| Crystal | Space group | Case | Method | Remark | Result |
|---|---|---|---|---|---|
| clean Si(001)-(2×1) surface | - | band of the symmetric Si-H stretch of SiH2 bonded to two Si (one mode per cell) at the reacting site after the step SiH2(g) → SiH2* (at the two atoms of one dimer (bare Si and bare Si)), computational cell 2.4 nm² in area | rev-vdW-DF2 | the product may have lower forms | ⟨d⟩ of the stretching bonds 1.495 Å |
| marcasite-type NiSb2 | - | r²SCAN geometry, c < a < b setting | r²SCAN + Boltzmann transport with a constant mean free path | this method missed its lab check; the mean Hall coefficient's sign depends on the scattering that is assumed; the bands' parts of the mean Hall coefficient nearly cancel, so unequal scattering could change even its sign | ordinary low-field Hall coefficient RH for B ∥ a at 295 K (negative for electrons) -1.10 ×10⁻¹⁰ m³/C; low-field Hall coefficient R0 for H ∥ b at T = 295 K 1.70 ×10⁻¹⁰ m³/C; normal Hall coefficient at 295 K in a weak magnetic field parallel to c (negative for n-type conduction) -2.60 ×10⁻¹⁰ m³/C; low-field ordinary Hall constant at 295 K, averaged over field directions (positive if hole-like) -0.668 ×10⁻¹⁰ m³/C |
| GaN(0001), with three Cl for every four top Ga atoms | - | etch step *GaCl2 + *N + HF(g) + H2O(g) → *GaCl2-F + *N-H + H2O(g) (HF splitting its H-F bond over GaCl2 and N, with H2O as the proton's relay), periodic surface cell, 1.05 nm² in area | ωB97M-V//r²SCAN+rVV10 | not checked against measurements; a higher saddle may lie on the way; other bonds change too; the polar slab has an unscreened field; the saddle covers only a later part of the step | activation energy from the adsorbed state 2.46 eV; energy of the transition state relative to the isolated reactants 0.89 eV |
| bond scission of adsorbed CH2CHC that gives CHCHC* and H* on ruthenium (10-15) | - | - | harmonic transition-state theory on RPBE//rev-vdW-DF2 | - | log₁₀ of the forward rate constant kf (s⁻¹) at 200 °C 10.3; log₁₀ of the forward rate constant kf (s⁻¹) at 300 °C 10.8; log₁₀ of the forward rate constant kf (s⁻¹) at 400 °C 11.2; lg(k_rev/s⁻¹) at 300 °C, site-normalised, unit coverages 7.4 |
| reaction Al(CH3CH(CH2)CH3)2(iPr-amd)* → Al(CH3CH(CH2)CH3)(iPr-amd)* + CH3CH(CH2)CH3* on Al/Co-terminated CoAl(110) | - | iPr-amd: N,N'-diisopropylacetamidinate | r²SCAN+rVV10//rev-vdW-DF2 | this method puts whole depositions too far uphill; the slab's lower magnetic state isn't used | surface reaction energy ΔE, each adsorbate in its own cell -1.01 eV |
| Ag in the Σ = 5 (310) symmetric tilt boundary of fcc Cu, tilt axis [001] | - | boundary loaded with 1.24 solute atoms per nm² | PBEsol | the same calculation in r2SCAN missed its lab check | impurity segregation energy at its preferred segregation site, relative to its preferred site in bulk copper (negative if bound) -0.77 eV |
| cubic C | Fd-3m | PKA on the C sublattice, struck atom bonded to 4 C, 42.8 eV transferred, single event, 184 atoms per cell, 0 K, initial momentum along [-1 -0.32 -0.49], 54° off the direction to a bonded atom, C lying 2.9 Å downrange at a lateral offset of 0.4 Å | r²SCAN molecular dynamics | - | t(E_pot,max) 26.5 fs; recoil atom displacement at peak potential energy 2.95 Å; C–C distance of closest approach in the simulation cell 1.01 Å |
| amorphous InGaZnO4 | - | Ga atom (bonded to 4 O; to 5 O without the defect; 2.45 Å from the defect) at an O vacancy holding one H (charge +1; as H on metal; the missing O was bonded to 2 Ga and 1 Zn; nearest metals Zn at 2.2 Å, Ga at 2.2 Å, Ga at 2.4 Å, Zn at 2.8 Å and Ga at 3.2 Å) | LAK on r²SCAN geometries | such values missed their lab check; a learned potential made the glass | C_Q(⁷¹Ga) 9.0 MHz |